Calculated properties

r2SCAN+rVV10 shifted to the HSE06 gap predicts that trigonal ScPbCsI6 in No. 149 has a refractive index at long wavelengths of 2.03, an electronic permittivity of 4.11, a refractive index at 589 nm of 2.14, a birefringence at long wavelengths of 0.080, a birefringence at 589 nm of 0.119 and a Abbe number of 11.
r2SCAN+rVV10 shifted to the HSE06 gap predicts that triclinic C9H9N5O in No. 2 has a refractive index at long wavelengths of 1.95, an electronic permittivity of 3.81, a refractive index at 589 nm of 2.15, a birefringence at long wavelengths of 0.815, a birefringence at 589 nm of 1.137 and an onset of direct absorption at 1 per μm of 2.56 eV.
r2SCAN shifted to the HSE06 gap gives orthorhombic InNa5O4 in No. 59 a refractive index at long wavelengths of 1.68, an electronic permittivity of 2.82, a refractive index at 589 nm of 1.74, a birefringence at long wavelengths of 0.033, a birefringence at 589 nm of 0.035 and a Abbe number of 14.
r2SCAN shifted to the HSE06 gap predicts that tetragonal Ti2Ca2SrO7 in No. 136 has a refractive index at long wavelengths of 2.12, an electronic permittivity of 4.49, a refractive index at 589 nm of 2.19, a birefringence at long wavelengths of 0.030, a birefringence at 589 nm of 0.033 and a Abbe number of 22.
r2SCAN shifted to the HSE06 gap predicts that TiAuGa in F-43m has a refractive index at long wavelengths of 4.61, an electronic permittivity of 21.2, a refractive index at 589 nm of 5.41, an onset of direct absorption at 1 per μm of 1.38 eV, a calculated onset above band gap of 0.41 eV and an onset of direct absorption at 10 per μm of 1.64 eV.
r2SCAN+rVV10 shifted to the HSE06 gap gives triclinic C36H34O4 in No. 2 a refractive index at long wavelengths of 2.09, an electronic permittivity of 4.38, a birefringence at long wavelengths of 1.044, an onset of direct absorption at 1 per μm of 2.17 eV, a calculated onset above band gap of 0.12 eV and an onset of direct absorption at 10 per μm of 2.17 eV.
r2SCAN+rVV10 shifted to the HSE06 gap gives Fr2YbBr4 in I4/mmm a refractive index at long wavelengths of 1.70, an electronic permittivity of 2.88, a refractive index at 589 nm of 1.74, a birefringence at long wavelengths of 0.011, a birefringence at 589 nm of 0.016 and an onset of direct absorption at 1 per μm of 3.34 eV.
r2SCAN shifted to the HSE06 gap gives rhombohedral NpY3Na3S8 in No. 166 a refractive index at long wavelengths of 2.14, an electronic permittivity of 4.58, a refractive index at 589 nm of 2.22, a birefringence at long wavelengths of 0.146, a birefringence at 589 nm of 0.174 and a Abbe number of 18.
r2SCAN shifted to the HSE06 gap gives monoclinic Rb3CsP2O7 in No. 12 a refractive index at long wavelengths of 1.58, an electronic permittivity of 2.51, a refractive index at 589 nm of 1.60, a birefringence at long wavelengths of 0.005, a birefringence at 589 nm of 0.005 and a Abbe number of 73.
r2SCAN shifted to the HSE06 gap gives monoclinic ScBaBS4 in No. 11 a refractive index at long wavelengths of 2.42, an electronic permittivity of 5.84, a refractive index at 589 nm of 2.56, a birefringence at long wavelengths of 0.082, a birefringence at 589 nm of 0.109 and an onset of direct absorption at 1 per μm of 2.86 eV.
r2SCAN+rVV10 shifted to the HSE06 gap predicts that rhombohedral SrK3Rb3I8 in No. 166 has a refractive index at long wavelengths of 1.71, an electronic permittivity of 2.92, a refractive index at 589 nm of 1.75, a birefringence at long wavelengths of 0.002, a birefringence at 589 nm of 0.003 and a Abbe number of 27.
r2SCAN+rVV10 shifted to the HSE06 gap predicts that monoclinic AgAsBr4 in No. 15 has a refractive index at long wavelengths of 2.46, an electronic permittivity of 6.08, a refractive index at 589 nm of 2.72, a birefringence at long wavelengths of 0.467, a birefringence at 589 nm of 0.759 and a Abbe number of 6.1.
r2SCAN shifted to the HSE06 gap predicts that CaSn2F6 in C2/c has a refractive index at long wavelengths of 1.78, an electronic permittivity of 3.18, a refractive index at 589 nm of 1.84, a birefringence at long wavelengths of 0.081, a birefringence at 589 nm of 0.101 and a Abbe number of 21.
r2SCAN+U shifted to the HSE06 gap predicts that monoclinic Fe5K17O16 in No. 8 has a refractive index at long wavelengths of 1.72, an electronic permittivity of 2.97, a refractive index at 589 nm of 1.77, a birefringence at long wavelengths of 0.014, a birefringence at 589 nm of 0.015 and a Abbe number of 21.
r2SCAN+rVV10 shifted to the HSE06 gap predicts that triclinic Hg3Sb2Br2 in No. 2 has a refractive index at long wavelengths of 3.50, an electronic permittivity of 12.3, a refractive index at 589 nm of 3.25, a birefringence at long wavelengths of 1.102, a birefringence at 589 nm of 0.610 and an onset of direct absorption at 1 per μm of 1.25 eV.
r2SCAN+U shifted to the HSE06 gap gives triclinic SnFeF4 in No. 2 a refractive index at long wavelengths of 1.78, an electronic permittivity of 3.18, a refractive index at 589 nm of 1.83, a birefringence at long wavelengths of 0.078, a birefringence at 589 nm of 0.098 and a Abbe number of 23.